- ordered Al₀.₅Ga₀.₅P in P3m1: PET-MAD-S 1.6 (machine-learned potential) volume 20.4 A^3/atom
- ordered Mg₀.₅Zn₀.₅O in P4̄m2, under biaxial strain of -2% in the (001) plane: LDA lattice parameter a 3.152 Å, lattice parameter c 4.567 Å, ρ 4.453 g/cm^3, mean nearest-neighbour distance 1.943 Å, shortest Zn–X distance (X in the first shell) 1.952 Å, longest center-to-vertex distance in the Zn coordination polyhedron 1.952 Å
- ordered In₀.₂₅Ga₀.₇₅Se₀.₇₅S₀.₂₅ in P3m1, +1.5% [11̄00] uniaxial strain: r2SCAN+rVV10 theoretical smallest direct gap 0.959 eV
- Cd₇S₅Se₂ in R3m: PET-OMat-S+D3(BJ) (machine-learned potential) formation energy from the elements -0.64 eV atom⁻¹
- InBP₂ in R3m: r2SCAN theoretical smallest direct gap 0.388 eV
- W2Fe21C6 in Fm-3m: PBE largest atomic spin magnetic moment 2.500 μB
- ordered W₀.₅Mo₀.₅Se₂, two-dimensional structure, strained +1.2% along both in-plane axes: PBEsol theoretical electronic band gap 1.47 eV
- SnKAs in P6₃mc: HSE06@PBE theoretical smallest direct gap 0.683 eV
- Zr6CN5 in C2/m: rSCAN electronic density of states near the Fermi level (within about 0.4 eV) 0.267 states/eV per atom
- TiCdCl₆ in R3̄m: rev-vdW-DF2 theoretical electronic band gap 1.84 eV
- Pb₂Si₂CGe₃ in Cmm2: PBEsol (remark: doubtful: it includes the strain energy of another functional's geometry) formation energy from the elements 0.47 eV atom⁻¹
- SnSi₂ in Fm3̄m: PBEsol+SOC (remark: doubtful: it includes the strain energy of another functional's geometry) relative energy vs. the C2/m polymorph 587.4 meV/atom
- ordered Al₀.₈Ga₀.₂P₀.₈Sb₀.₂ in Cm: mBJ theoretical electronic band gap 1.31 eV
- HfSiO4 in P-421m: HSE06 theoretical smallest direct gap 4.869 eV
- SiO2 in P6222, -2.4% uniaxial strain along [1-100]: PBEsol (remark: doubtful) m_h* (harmonic average over directions) 2.598 m_e
- ordered Mg₀.₅Cd₀.₂₅Zn₀.₂₅Te in P1: r2SCAN+D3(BJ)-ATM (remark: doubtful: it includes the strain energy of another functional's geometry) energy difference ΔE with respect to the Pm arrangement having 46% dissimilar-atom pairs 0.350 meV/atom